DFT results

| Crystal | Symmetry | System | Theory | Remark | Hf-177 isotropic HFCC [MHz] | ¹⁷⁷Hf anisotropic hyperfine parameter b (A∥ = a + 2b) [MHz] |
|---|---|---|---|---|---|---|
| monoclinic HfO2 | P21/c | La on Hf's site next to Zr on Hf's site, charge 0, spin 1/2, about C1 symmetry, nucleus: Hf with 7 O at 2.00 to 2.29 Å, 2.1 Å from the atom with the most spin | r2SCAN on HSE06 geometries | the isotropic part lacks core polarization | -19.6 | -1.08 |